{"formula": "MgCuGa", "sg": "No. 62", "xc": "r2SCAN+rVV10", "solar-weighted absorptance of a planar surface [%]": 28, "LSPR quality factor −ε′/ε″ (λ = 633 nm)": 0.49, "reflectance R at λ = 633 nm [%]": 68, "visible light transmittance of a film 10 nm thick [%]": 18, "difference in %R between polarizations (λ = 633 nm) [points]": 6, "mean interband contribution to Im ε between 800 and 2500 nm": 54.0}
{"formula": "BaIn6", "sg": "No. 166", "xc": "DFT (r2SCAN)", "solar-weighted absorptance of a planar surface [%]": 33, "LSPR quality factor −ε′/ε″ (λ = 633 nm)": 0.20, "reflectance R at λ = 633 nm [%]": 69, "visible light transmittance of a film 10 nm thick [%]": 14, "difference in %R between polarizations (λ = 633 nm) [points]": 3}
{"formula": "Na2InSn", "sg": "No. 187", "xc": "r2SCAN+rVV10", "solar-weighted absorptance of a planar surface [%]": 49, "LSPR quality factor −ε′/ε″ (λ = 633 nm)": 0.00, "reflectance R at λ = 633 nm [%]": 42, "visible light transmittance of a film 10 nm thick [%]": 23, "difference in %R between polarizations (λ = 633 nm) [points]": 17}
{"formula": "Th3CSb", "sg": "No. 63", "xc": "DFT (r2SCAN)", "solar-weighted absorptance of a planar surface [%]": 44, "LSPR quality factor −ε′/ε″ (λ = 633 nm)": 0.07, "reflectance R at λ = 633 nm [%]": 55, "visible light transmittance of a 10 nm thick film [%]": 30}